DFT results

Task: estimate the mBEEF result for ordered Ge$_{0.25}$Si$_{0.75}$ (P3m1, trigonal) (+2.4% biaxial strain in (0001), no Poisson relaxation) (remark: doubtful: the cells may differ in a second way, such as a distortion that only some of them made, so their differences needn't come from the stated change).
Answer: strain energy per atom 16.04 meV atom⁻¹ and average in-plane stress (tensile positive) 4.643 GPa

Task: estimate the DFT-HSE06 result for ordered Sc$_{0.75}$In$_{0.25}$N (P4/mmm, tetragonal) (+1.5% strain along the [001] axis, no transverse cell relaxation).
Answer: calculated band gap 1.4 eV

Task: estimate the PET-OMAD-S (machine-learned potential) result for Mg2Zn2STe2Se (Pm).
Answer: lowest ω$_{opt}$(Γ) (< 0 if imaginary) 36.93 cm^-1

Task: estimate the DFT (LDA) result for AgCoTe$_{4}$ (P2/m, monoclinic).
Answer: lowest ω$_{opt}$(Γ) (< 0 if imaginary) 68.11 cm^-1

Q: What does DFT (LDA) give for magnesium hexafluorostannate (MgSnF$_{6}$) (P312, trigonal) (remark: doubtful)?
A: The harmonic mean of the directional hole effective masses is 3.309 mₑ.

Task: estimate the DFT-HSE06 result for Co$_{2}$InSc (Cmmm, orthorhombic).
Answer: calculated band gap 0.0 eV

Task: estimate the DFT-r2SCAN result for AlRh$_{3}$Sr$_{2}$ (R-3m, rhombohedral).
Answer: DOS within ~0.2 eV of E$_{F}$ 0.413 states/eV per atom, unscreened plasma energy averaged over polarisation directions 3.821 eV, Drude ħω_p (ab-plane component) 3.730 eV, Drude plasma energy ħω_p along the c axis 3.996 eV, ρ$_{0λ}$ averaged over transport directions 18.32 10⁻¹⁶ Ω m² and resistivity–mean free path product in the basal plane 18.57 10⁻¹⁶ Ω m²

Q: What does SevenNet-l3i5 (machine-learned potential) give for C$_{2}$NZr$_{3}$ (I4/mmm, tetragonal)?
A: The atomic volume is 13 Å3/atom.

Task: estimate the DD-RSH-CAM+SOC result for AsScSeTe$_{2}$ (R-3m, rhombohedral).
Answer: calculated direct band gap 0.284 eV

Task: estimate the PET-MAD-S 1.6 (machine-learned potential) result for Bi$_{2}$KNaZn$_{2}$ (P4mm, tetragonal).
Answer: lowest ω$_{opt}$(Γ) (< 0 if imaginary) 37.80 cm^-1

Task: estimate the DFT-PBEsol result for Ba2ZrTiSe6 (Fm-3m) (remark: without LO-TO splitting).
Answer: highest optical phonon frequency at Γ 271 cm^-1

Task: estimate the r2SCAN+D3(BJ) result for Al$_{2}$AsIn$_{2}$PSb$_{2}$ (Fmm2, orthorhombic) (uniaxially strained by -2% along [100]).
Answer: strain energy per atom 3.132 meV atom⁻¹ and applied uniaxial stress (σ > 0 for tension) -1.839 GPa

Task: estimate the DFT-PBEsol result for AgTi (P-3m1, trigonal) (periodic 4/4 multilayer).
Answer: basal-plane resistivity due to electron-phonon scattering at 300 K 35.92 μΩ-cm, c-axis electron-phonon resistivity at 300 K 309.8 μΩ-cm, e-ph coupling constant 0.634 and electronic mean free path at T = 300 K 4.951 nm

Q: What does DFT-HSE06 give for Pd$_{2}$PtZn (Pmmm, orthorhombic)?
A: The calculated band gap is 0.0 eV.

Task: estimate the DFT-r2SCAN result for CdMg$_{2}$S$_{4}$Zn (I-42m, tetragonal).
Answer: heat of formation -1.3 eV atom⁻¹

Q: What does DFT-HSE06 give for TaRuAs (F-43m)?
A: The calculated direct band gap is 1.746 eV.

Task: estimate the vdW-DF2 result for Ag5Se (P-62m).
Answer: atomic volume 21 Å3/atom

Q: What does DFT-PBEsol give for BeCd$_{2}$Mg$_{2}$Se$_{5}$ (Imm2, orthorhombic)?
A: The B$_{0}$ is 53 GPa.

Task: estimate the OFR2 result for Mo$_{6}$Ta (R-3m, rhombohedral) ((0001)-plane biaxial strain: +2%).
Answer: DOS within ~0.2 eV of E$_{F}$ 0.524 states/eV per atom, strain energy per atom 14.92 meV atom⁻¹ and average in-plane stress (tensile positive) 7.802 GPa

Task: estimate the MACE-MPA-0 (machine-learned potential) result for ZrVRu2 (P4/mmm).
Answer: heat of formation -0.3 eV atom⁻¹

Q: What does DFT-r2SCAN give for TaZrVN3 (P-6)?
A: The ρ$_{0}$ × λ (∥ c) is 13.53 10⁻¹⁶ Ω m².

Q: What does DFT-r2SCAN give for CoLa$_{2}$MnSi$_{6}$ (Amm2, orthorhombic)?
A: The average distance between Co and its 5 nearest neighbours is 2.291 Å.

Task: estimate the DFT-PBEsol result for Pt$_{2}$SrTi$_{2}$ (I4/mmm, tetragonal).
Answer: heat of formation -0.7 eV atom⁻¹

Q: What does DFT-r2SCAN give for AsAuS (Pnma, orthorhombic)?
A: The atomic volume is 23 Å3/atom.

Q: What does r2SCAN+rVV10 give for Al$_{2}$CuIr$_{2}$Pt (C2, monoclinic)?
A: The heat of formation is -0.5 eV atom⁻¹.

Task: estimate the EAM (force field) result for Ta2Co3Ni (R-3m).
Answer: isotropic shear modulus μ (Hill approximation) 70.86 GPa, Young's modulus (Voigt–Reuss–Hill average) 188.8 GPa, highest Γ-point phonon frequency of the simulation cell 421.9 cm^-1, Voigt-Reuss-Hill Poisson ratio ν$_{VRH}$ 0.332, speed of sound (longitudinal, polycrystalline) 4.696 km/s and speed of sound (shear waves, polycrystal) 2.354 km/s

Q: What does DFT-r2SCAN give for GaRh$_{6}$Sn$_{4}$Zn (P6/mmm, hexagonal) (remark: without LO-TO splitting)?
A: The highest optical phonon frequency at Γ is 297 cm^-1.

Task: estimate the DFT-r2SCAN result for Al$_{5}$Ni$_{2}$Ru$_{3}$ (P4/mmm, tetragonal).
Answer: heat of formation -0.7 eV atom⁻¹

Task: estimate the Stillinger-Weber (force field) result for HgSSe$_{4}$Zn$_{4}$ (R3m, rhombohedral) ((10-10)-plane biaxial strain: -0.5%).
Answer: atomic volume 23 Å3/atom

Q: What does MACE-MPA-0 (machine-learned potential) give for La3O4Br (P4/mmm)?
A: The second-order elastic constant C$_{44}$ is 0.53 GPa and the Voigt-Reuss-Hill Poisson ratio ν$_{VRH}$ is 0.372.

Task: estimate the DFT-r2SCAN result for scandium monotelluride (ScTe) (P-6m2, hexagonal).
Answer: ρ(300 K) 62 μΩ-cm

Task: estimate the rMS-RPBEl result for Ti2W (I4/mmm).
Answer: DOS within ~0.2 eV of E$_{F}$ 1.669 states/eV per atom and average Fermi velocity 2.741 10⁵ m/s